DFT-HSE06 predicts that scandium incorporated on the aluminum sublattice neighboring a nitrogen-site vacancy in w-aluminium nitride (charge +2, spin 1/2, about Cs symmetry, nucleus: Al with 3 N at 1.82 to 1.84 Å, 3.25 Å from the atom with the most spin, mean of 2 alike) has an e²qQ/h of ²⁷Al of 23.8 MHz, an asymmetry parameter of the electric-field-gradient (EFG) tensor of 0.17, a Voronoi spin population of the atom of 0.211 electrons, a local s-channel spin population (PAW-sphere projection) of 0.006 electrons, a p contribution to the site's PAW-sphere spin magnetisation of 0.028 electrons and a d-orbital spin population in the atom's PAW sphere of 0.009 electrons.